Crystal, Case, Theory, Remark, Result
clean (110) surface of RuAl, "surface Ru atom (bonded to H, 6 Al and 4 Ru, and to Si of the adsorbate; 0.1 Å above the adsorbate-free surface's top heavy atom) beside reacted SiH2I2 (split into SiH (on Ru), H (on Ru), I (on Ru) and I (on Al and Ru)), θ = 1.00 nm⁻²", r²SCAN on r²SCAN+rVV10 geometries, other products may be lower, "Bader charge of Ru (ground state) -1.95 e; Bader charge of Ru (with the core hole, counting its charge) -1.78 e"
Ru(0001)-(2×2) with 0.25 ML of O in hcp sites, "surface Ru atom (bonded to 9 Ru, and to I of the adsorbate; 1.2 Å below the adsorbate-free surface's top heavy atom; one of 3 alike) beside reacted SiH2I2 (split into HISi (on O and Ru), H (on Ru) and I (on Ru)), θ = 0.99 nm⁻²", r²SCAN on r²SCAN+rVV10 geometries, other products may be lower, "Bader charge of Ru (ground state) 0.03 e; Bader charge of Ru (with the core hole, counting its charge) -0.25 e; range of the initial-state Ru 3d5/2 shifts over the like atoms (highest less lowest) 0.15 eV"